Computed values

At the rev-vdW-DF2 level, the dissociation of adsorbed SiCl₄ into adsorbed SiCl₃ and adsorbed Cl on the Si-terminated (111) surface of CoSi₂ precovered with 3.4 cyclopentadienyl (Cp) per nm² (lateral cell area: 1.49 nm²) (remark: the barrier may be too high, as the path starts above the reactants' lowest state; the surface itself rearranges; the layer rearranges into a higher form than its reference, and a lower one may exist; the search may have missed a lower arrangement of the layer; the barrier may be too low, as DFT didn't follow the whole path) shows a Si-Cl distance in the transition state (breaking bond) of 2.76 Å, a magnitude of the transition state's imaginary frequency (rigid slab) of 55 cm-1, a net Bader charge on the adsorbate in the transition state of -0.86 e and a zero-point correction to the forward barrier of -0.06 eV.